Cu<sub>4</sub>CoTa<sub>3</sub>O<sub>12</sub> (R3) / r2SCAN+U / magnetic moment 0.0 μ_B/atom
TiNb<sub>2</sub>Te<sub>6</sub> (R-3) / vdW-DF-cx / magnetic moment 0.0 μ_B/atom
Cs₂HgSnTe₄ (cesium mercury tin telluride) (P4/nbm, tetragonal) / r2SCAN+rVV10 / magnetic moment 0.0 μ_B/atom
YMn2H (C2) / r2SCAN / magnetic moment 0.0 μ_B/atom
B20 CoGe (P2<sub>1</sub>3) / r2SCAN / magnetic moment 0.0 μ_B/atom
BaPdC<sub>2</sub> (P4<sub>1</sub>) / r2SCAN+rVV10 / magnetic moment 0.0 μ_B/atom
LuPO<sub>4</sub> (Cmcm) / r2SCAN / magnetic moment 0.0 μ_B/atom
Li2Ti3Pd2AuAl3 (Imm2) / B3LYP / magnetic moment 0.0 μ_B/atom
LiBa<sub>3</sub>Nb<sub>2</sub>O<sub>5</sub>(BO<sub>3</sub>)<sub>2</sub>F (Amm2) / PBEsol / magnetic moment 0.0 μ_B/atom
Co2NiGaSn2 (Cmmm) / r2SCAN / magnetic moment 0.0 μ_B/atom
Be<sub>5</sub>Se<sub>4</sub>S (P-4m2) / r2SCAN+rVV10 / magnetic moment 0.0 μ_B/atom
YSc<sub>2</sub>N (P6<sub>3</sub>/mmc) / r2SCAN / magnetic moment 0.0 μ_B/atom
CoWTe<sub>4</sub> (P6<sub>3</sub>/mmc) / r2SCAN+rVV10 / magnetic moment 0.0 μ_B/atom
ErHgGa (P6<sub>3</sub>mc) / r2SCAN (remark: 4f moments left out) / magnetic moment 0.0 μ_B/atom
LaYBeSiO<sub>6</sub> (P4/nmm) / HSE06 / magnetic moment 0.0 μ_B/atom
W2Mo2C3 (P63/mmc) / PBEsol / magnetic moment 0.0 μ_B/atom
Sc<sub>3</sub>ZnN (Pm-3m) / r2SCAN / magnetic moment 0.0 μ_B/atom
Ba<sub>3</sub>W<sub>2</sub>O<sub>9</sub> (R-3c) / r2SCAN / magnetic moment 0.0 μ_B/atom
Ni3Pt13 (Amm2) / r2SCAN / magnetic moment 0.4 μ_B/atom
GaAlF6 (P312) / r2SCAN / magnetic moment 0.0 μ_B/atom
Cs₂AgNbSe₄ (cesium silver niobium selenide) (Fddd, orthorhombic) / r2SCAN+rVV10 / magnetic moment 0.0 μ_B/atom
baddeleyite-type TiO<sub>2</sub> / HSE06 / magnetic moment 0.0 μ_B/atom
Sr<sub>3</sub>Sn<sub>4</sub>S<sub>5</sub> (R-3m) / r2SCAN+rVV10 / magnetic moment 0.0 μ_B/atom
Li<sub>2</sub>MgCrRe<sub>2</sub>B<sub>6</sub>P<sub>12</sub> (P31m) / HSE06 / magnetic moment 0.0 μ_B/atom
cubic TmH<sub>2</sub> / r2SCAN (remark: 4f moments left out) / magnetic moment 0.0 μ_B/atom
TiCu3Si (P4/nmm) / r2SCAN / magnetic moment 0.0 μ_B/atom
Ca<sub>2</sub>V<sub>2</sub>O<sub>7</sub> (P-1) / HSE06 / magnetic moment 0.0 μ_B/atom
Ag<sub>3</sub>TaSe<sub>2</sub>S<sub>2</sub> (Pmn2<sub>1</sub>) / r2SCAN+rVV10 / magnetic moment 0.0 μ_B/atom
triclinic CaGe<sub>2</sub>O<sub>5</sub> / r2SCAN+rVV10 / magnetic moment 0.0 μ_B/atom
CsFe<sub>2</sub>As<sub>2</sub> (I4/mmm) / r2SCAN / magnetic moment 0.0 μ_B/atom
CuNi<sub>2</sub>O<sub>3</sub> (C2/m) / r2SCAN+U+rVV10 / magnetic moment 0.0 μ_B/atom
Zn<sub>4</sub>Hf<sub>3</sub>O<sub>10</sub> (Pmn2<sub>1</sub>) / r2SCAN / magnetic moment 0.0 μ_B/atom